ordered Hf₀.₅Ti₀.₅Ir [Pmma, orthorhombic], SL with (m, n) = (2, 2) / DFT (r2SCAN) / avg. distance from Ti to its 12 NNs 2.818 Å
BaSrHgSn [P4/mmm], 2 + 2 superlattice / DFT-PBEsol / calculated bandgap energy 0.00 eV
InHfSc₂ [P4/mmm, tetragonal] / v2-sregTM / calculated bandgap energy 0.00 eV
Sr3CaCu2Sb2 [P-4m2] / DFT-PBEsol / heat of formation -0.53 eV atom⁻¹
BiGa₂Sb [P4̄m2, tetragonal], SL with (m, n) = (3, 3) / DFT (r2SCAN) / volumetric mass density 6.414 g cm⁻³ / ⟨d_NN⟩ 2.699 Å / unit-cell parameter a 4.419 Å / length of lattice vector c 18.70 Å / avg. distance from Sb to its 4 NNs 2.676 Å / avg. distance from Bi to its 4 NNs 2.732 Å
GaZnRu₂Cr [Pmmn, orthorhombic], SL with (m, n) = (2, 2) / DFT (r2SCAN) / D(E) averaged from about 0.4 eV below to about 0.4 eV above E_F 0.525 states/eV per atom / electron spin polarization in an energy window around E_F 47.41 % / maximum local spin moment 2.071 Bohr magnetons
PdCo₄ [Immm, orthorhombic] / DFT-PBEsol / volumetric mass density 10.02 g cm⁻³ / ⟨d_NN⟩ 2.405 Å / unit-cell parameter a 2.547 Å / b lattice parameter 3.479 Å / length of lattice vector c 12.80 Å / avg. distance from Pd to its 12 NNs 2.584 Å
NiFeMn₂ [Cmmm, orthorhombic] / r2SCAN-L / D(E) averaged from about 0.4 eV below to about 0.4 eV above E_F 1.323 states/eV per atom / electron spin polarization in an energy window around E_F 21.14 % / maximum local spin moment 1.226 Bohr magnetons